Computed values

reaction Rh(C2H4)2(Cp)* → Rh(C2H4)(Cp)* + C2H4* on Rh(111) precovered with 1.9 (Cp) per nm², supercell area of 1.57 nm² / r2SCAN+rVV10//rev-vdW-DF2 (remark: the same calculation in rev-vdW-DF2 missed its lab check on clean surfaces' barriers; any barrier to entering the layer is left out; only an estimate, as no saddle converged; the slab's lower magnetic state isn't used) / transition-state level on the energy profile, with the gas-phase reactant as zero: -0.10 eV
the aqueous cleavage of the B-F bond of [B(OH)2F-F]⁻ by acid hydrolysis with H3O⁺, 3 further explicit waters, etchant at 1 mol/L, dissociative path / ωB97M-V/SMD//B3LYP-D4 (remark: this method missed its lab check) / G_rel of the reactant complex (RC) at 25 °C, with the infinitely separated reactants set to zero: -1.1 kJ/mol / Gibbs energy of the first transition state relative to the separated reactants (B-F breaks and H transfer, 25 °C): 46.1 kJ/mol / ΔG of INT relative to isolated reactants at 25 °C (bond broken, vacated site empty): 24.5 kJ/mol / free energy of the second transition state (formation of the B–O bond) relative to the isolated reactants at 25 °C: 46.1 kJ/mol / G_rel of the product complex (25 °C, reference: infinitely separated reactants): 22.1 kJ/mol
the reaction Co(CH2CHCH)(CO)3* → Co(CO)3* + CH2CHCH* on Al/Co-terminated CoAl(110) / harmonic transition-state theory on RPBE//rev-vdW-DF2 (remark: the program warned about an electronic state) / lg(k_fwd/s⁻¹) at 200 °C: 12.1 / lg(k_fwd/s⁻¹) at 300 °C: 12.2 / lg(k_fwd/s⁻¹) at 400 °C: 12.2 / log10 of the reverse rate constant in s⁻¹ at 300 °C, per site at unit coverages: 12.0
amorphous Ga-Zn oxide (Ga:Zn = 1:2), O atom (bonded to 1 Ga and 3 Zn; 2.65 Å from the defect) at an O vacancy holding one H (charge +1; as H on metal; the missing O was bonded to 2 Ga and 1 Zn; nearest metals Ga at 1.7 Å, Zn at 2.9 Å, Ga at 3.0 Å, Zn at 3.4 Å and Zn at 3.4 Å) / HSE06 on r2SCAN geometries (remark: such values missed their lab check; a learned potential made the glass) / C_Q(¹⁷O): 2.40 MHz
amorphous InGaZnO4 of low density (4.75 g/cm³), In atom (bonded to 5 O; 3.32 Å from the defect) at interstitial H (charge -1; as H on metal; nearest metals Zn at 1.7 Å, In at 2.2 Å, In at 2.2 Å, Ga at 2.9 Å and In at 3.3 Å) / DFT-r2SCAN (remark: such values missed their lab check, which had only other elements; a learned potential made the glass; usually not the lowest form at this charge; includes a lasting rearrangement of the glass) / QCC C_Q for In-115: -173 MHz / quadrupolar asymmetry: 0.61
TaNi2TeSe (space group Pnma), after r2SCAN structural relaxation, unit cell with b < a < c / PBEsol + Boltzmann transport with a constant relaxation time (remark: the same calculation in r2SCAN missed its lab check on Hall coefficients for a constant mean free path; without dispersion, so weakly bound layers or chains may lie too far apart; a component's sign depends on the scattering that is assumed; so anisotropic that a polycrystal's value can lie far from the mean; numerically unsure, as it hardly conducts in one direction) / normal Hall coefficient at 295 K (low field along a, negative for n-type conduction): -0.742 ×10⁻¹⁰ m³/C / ordinary Hall coefficient for B ∥ b and ω_cτ ≪ 1 at 295 K (R_H < 0 for electrons): 0.045 ×10⁻¹⁰ m³/C / low-field ordinary Hall coefficient R_H at 295 K for B ∥ c: 6.32 ×10⁻¹⁰ m³/C / orientationally averaged weak-field ordinary Hall coefficient at 295 K: 1.87 ×10⁻¹⁰ m³/C
amorphous In-Ga-Zn-O (In:Ga:Zn = 2:2:1), H atom (of a hydroxyl; nearest O at 0.980 and 2.03 Å; its O has Ga at 1.93 Å (which has 4 O), Zn at 2.05 Å (4 O), In at 2.24 Å (6 O)) at interstitial H (charge +1; as a hydroxyl; nearest metals Ga at 2.4 Å, Zn at 2.6 Å, In at 2.7 Å, Ga at 2.8 Å and In at 2.9 Å) / HSE06 on r2SCAN geometries (remark: such values missed their lab check, which had only other elements; a learned potential made the glass) / nuclear quadrupole coupling constant C_Q of ²H: 0.252 MHz / quadrupolar asymmetry: 0.02
am-In2O3, In atom (bonded to 6 O at 2.09 to 2.35 Å) (the lower in coupling of 2 such), melt-quench model no. 1, without defects / LAK on r2SCAN geometries (remark: such values missed their lab check, which had only other elements; a learned potential made the glass) / QCC C_Q for In-115: -162 MHz
the reaction Si3H8* → SiH3SiH2* + SiH3* on Si-terminated C54-TiSi2(111) precovered with 8.8 Si per nm², 1.36 nm² cell / RPBE//rev-vdW-DF2 (remark: it binds differently on the clean surface) / E_TS(covered) − E_TS(clean), both relative to the gas phase: 0.66 eV
amorphous SiO2 of ordinary density, built by bond switching, one triplet O2 molecule, at one cell's lowest site, centred 2.81 Å from the nearest atom of the undisturbed glass, closest contact O to O 2.87 Å / PBE0-D3(BJ) on r2SCAN+rVV10 geometries (remark: not checked against measurements; the glass is a bond-switching model; the search can miss sites where the gas takes an electron or reacts; a structure isn't fully relaxed) / incorporation energy E_inc (free-gas reference, negative means bound): -0.19 eV
ZrCuGa (space group P63/mmc), relaxed using the r2SCAN functional / HSE06 + Boltzmann transport with a constant relaxation time (remark: the same calculation in r2SCAN missed its lab check on Hall coefficients for a constant mean free path; the lattice has imaginary phonons at 295 K in one or more functionals) / normal Hall coefficient at 295 K (low field along a, negative for n-type conduction): -0.351 ×10⁻¹⁰ m³/C / low-field ordinary Hall coefficient R_H at 295 K for B ∥ c: 5.99 ×10⁻¹⁰ m³/C / orientationally averaged weak-field ordinary Hall coefficient at 295 K: 1.76 ×10⁻¹⁰ m³/C
an isolated pair of neutral Mg and Ta atoms, lowest electronic state found, the interaction energy over the bare nuclei's repulsion / scalar-relativistic r2SCAN (remark: not checked against measurements) / ratio of the interatomic potential to the unscreened nuclear Coulomb repulsion at 0.25 Å: 0.165 / ratio of the interatomic potential to the unscreened nuclear Coulomb repulsion at 0.3 Å: 0.126 / ratio of the interatomic potential to the unscreened nuclear Coulomb repulsion at 0.35 Å: 0.0976 / ratio of the interatomic potential to the unscreened nuclear Coulomb repulsion at 0.4 Å: 0.0774 / ratio of the interatomic potential to the unscreened nuclear Coulomb repulsion at 0.45 Å: 0.0622 / ratio of the interatomic potential to the unscreened nuclear Coulomb repulsion at 0.5 Å: 0.0502
amorphous In-Ga-Zn-O (In:Ga:Zn = 1:1:4), O atom (of a hydroxyl; neighbours Ga at 1.92 Å (which has 4 O), Zn at 2.09 Å (4 O), Zn at 2.14 Å (4 O); H at 1.004 Å; 1.0 Å from the defect) at interstitial H (charge +1; as a hydroxyl; nearest metals Ga at 2.5 Å, Zn at 2.5 Å, Zn at 2.5 Å, Zn at 2.6 Å and Zn at 2.9 Å), broadened by 1 eV, energy scale aligned to the experimental peak of ZnO / r2SCAN with half a core hole (remark: such values missed their lab check; a learned potential made the glass) / O K-edge absorption threshold (taken at a cross-section of 0.25 Mb): 534.30 eV / normalized first moment of the O K-edge XAS spectrum over 528–548 eV: 540.10 eV / O K-edge XAS peak position (1st of 2 peaks): 537.7 eV / E_peak (O K-edge XAS, 2nd of 2 peaks): 540.6 eV
amorphous In-Ga-Zn-O (In:Ga:Zn = 3:1:2), O atom (of a hydroxyl; neighbours In at 2.14 Å (which has 6 O), In at 2.31 Å (6 O), In at 2.46 Å (6 O); H at 0.977 Å; 0.98 Å from the defect) at interstitial H (charge +1; as a hydroxyl; nearest metals In at 2.6 Å, In at 2.7 Å, In at 2.8 Å, Ga at 2.8 Å and In at 2.9 Å) / DFT-r2SCAN (remark: such values missed their lab check; a learned potential made the glass) / C_Q(¹⁷O): -5.48 MHz / quadrupolar asymmetry: 0.51
hydroxylated m-ZrO2(-111) surface (4.5 bridging OH/nm²), HfCl4 adsorbed on a full inhibitor layer of (dimethylamino)trimethylsilane (bound by SiMe3(NMe2) + H* → SiC3H9* + C2H7N; 3.0 per nm²), less one molecule per cell,, surface cell area 1.33 nm² / transition-state theory on r2SCAN+rVV10 (remark: not checked against measurements; with estimated vibrations) / Arrhenius desorption activation energy of the intact molecule at 250 °C: 2.15 eV / log10 of the frequency factor for molecular desorption in s⁻¹ at 250 °C: 17.3 / log10 of the molecular desorption rate constant in s⁻¹ at 150 °C: -8.4 / log10 of the molecular desorption rate constant in s⁻¹ at 250 °C: -3.5 / log10 of the molecular desorption rate constant in s⁻¹ at 350 °C: -0.2
hydroxylated α-Al2O3(0001) surface with 15.3 bridging OH groups per nm², adsorbed product of the step O-H* + O-AlMe(OiPr)* → (O)2Al(OiPr)* + CH4 (earlier: AlMe2(OiPr) monomer binds at O-H and loses Me as CH4), θ = 0.73 nm⁻² / r2SCAN on r2SCAN+rVV10 geometries (remark: the product may have lower forms) / change in the vacuum energy level from the adsorbate-free to the adsorbate-covered surface: 0.40 eV